DFT results

initially bare TiN(100), then modified (N replaced by O: 8.4 per nm²), recoil ejection of Ti from the surface, kick along the outward normal to the Ti atom, which has 2 Ti-N and 3 Ti-O bonds to the surface and lies 0.36 Å below the highest atom, 0.71 nm² cell at 0 K; r2SCAN molecular dynamics (remark: not checked against measurements; the free atom's calculated spin isn't the real one's); recoil energy threshold: 6.60 eV; ratio of the threshold recoil energy Tth to the fixed-atom removal energy E_rem: 0.95
hydrogen-terminated silicon (100)-(2×1) with singly capped dimer atoms and 1.7 × 10¹⁴ cm⁻² of fluorine in place of hydrogen, recoil ejection of F from the surface, outermost F coordinated to 1 Si of the surface, kicked straight out along the normal, lateral cell area 1.18 nm², 0 K; r2SCAN molecular dynamics (remark: this method missed its lab check on differences between elements' cohesive energies); recoil energy threshold: 6.65 eV; ratio of the threshold recoil energy Tth to the fixed-atom removal energy E_rem: 1.14
amorphous SiO2 with 4.1 Si-CH3 per nm², recoil ejection of CH3 from the surface, recoil group: whole CH3, direction: outward normal, surface attachment: 1 C-Si bond, depth of group's C below highest atom: 0.82 Å, cell: 1.45 nm², temperature: 0 K; r2SCAN molecular dynamics (remark: not checked against measurements; a learned potential made the glass; the threshold for a recoil of one of its atoms alone could be quite different); recoil energy threshold: 4.83 eV; ratio of the threshold recoil energy Tth to the fixed-atom removal energy E_rem: 1.09
fluorinated α-Al2O3(0001), with 15.3 bridging F per nm², recoil ejection of AlF from the surface, kick along the outward normal to the group AlF as a whole with ligands that it shared with its neighbours, which has 3 Al-O, 2 Al-F and 1 F-Al bonds to the surface and whose Al lies 0.84 Å below the highest atom, 1.37 nm² cell at 0 K; r2SCAN molecular dynamics (remark: not checked against measurements; may be off, as the trajectory didn't conserve energy well; it probably has to squeeze past another atom; the threshold for a recoil of one of its atoms alone could be quite different); threshold recoil energy (at which the Al leaves as AlF3): 7.06 eV
Si0.5Ge0.5(100)-(2×1):Cl surface with one Cl bonded to each dimer atom, recoil ejection of Cl from the surface, kick 25° from the outward normal at a random open azimuth to the Cl atom, which has 1 Cl-Ge bond to the surface and is outermost, 1.22 nm² cell at 0 K; r2SCAN molecular dynamics (remark: not checked against measurements); recoil energy threshold: 4.46 eV; ratio of the threshold recoil energy Tth to the fixed-atom removal energy E_rem: 1.26
chlorinated monoclinic HfO2(-111), with 2.3 terminal Cl and 6.9 bridging Cl per nm², recoil ejection of Cl from the surface, T = 0 K, cell area A = 1.31 nm², outward recoil ⊥ surface, Cl bound to 2 substrate Hf atoms, height −0.69 Å relative to the topmost atom; r2SCAN molecular dynamics (remark: not checked against measurements); recoil energy threshold: 6.22 eV; ratio of the threshold recoil energy Tth to the fixed-atom removal energy E_rem: 1.16
β-Si3N4(0001) with 6.0 NH2 and 6.0 NH per nm², then modified (added HCl: 2.7 per nm²), recoil ejection of NH4 from the surface, kick along the outward normal to the group NH4 as a whole, which has no covalent bonds to the surface and whose N lies 1.01 Å below the highest atom, 1.50 nm² cell at 0 K; r2SCAN molecular dynamics (remark: not checked against measurements; it's an ion on the surface but leaves neutral, so this includes moving an electron; the threshold for a recoil of one of its atoms alone could be quite different); recoil energy threshold: 5.81 eV; ratio of the threshold recoil energy Tth to the fixed-atom removal energy E_rem: 1.02
pristine copper (110) surface, recoil ejection of Cu from the surface, kick along the outward normal to the Cu atom, which has 7 Cu-Cu bonds to the surface and is outermost, 0.72 nm² cell at 0 K; r2SCAN molecular dynamics (remark: this method missed its lab check on differences between elements' cohesive energies); recoil energy threshold: 4.56 eV; ratio of the threshold recoil energy Tth to the fixed-atom removal energy E_rem: 1.08
W(110), with half a layer of O in threefold hollows (2×1), recoil ejection of O from the surface, kick along the outward normal to the O atom, which has 3 O-W bonds to the surface and is outermost, 1.13 nm² cell at 0 K; r2SCAN molecular dynamics (remark: this method missed its lab check on differences between elements' cohesive energies); recoil energy threshold: 7.56 eV; ratio of the threshold recoil energy Tth to the fixed-atom removal energy E_rem: 1.02
amorphous Si2N2O with 1.7 NH2, 3.4 OH and 3.4 NH per nm², recoil ejection of NH2 from the surface, recoil group: whole NH2, direction: outward normal, surface attachment: 1 N-Si bond, depth of group's N below highest atom: 0.66 Å, cell: 1.18 nm², temperature: 0 K; r2SCAN molecular dynamics (remark: not checked against measurements; a learned potential made the glass; the threshold for a recoil of one of its atoms alone could be quite different); recoil energy threshold: 5.55 eV; ratio of the threshold recoil energy Tth to the fixed-atom removal energy E_rem: 1.12